1. Au6In3Sb2 (P21/c): DFT-HSE06 (remark: doubtful: it includes the strain energy of another functional's geometry) formation enthalpy -0.1 eV/atom
2. Hf2TiSnTe5S3 (Pm): SOGGA (remark: doubtful: it includes the strain energy of another functional's geometry) formation enthalpy -0.8 eV/atom
3. Mg2Al3GaO8 (R-3m): DFT (LDA) (remark: doubtful: it includes the strain energy of another functional's geometry) formation enthalpy -3.1 eV/atom
4. Cr3W4CN6 (P3m1): WC (remark: doubtful: it includes the strain energy of another functional's geometry) formation enthalpy -0.6 eV/atom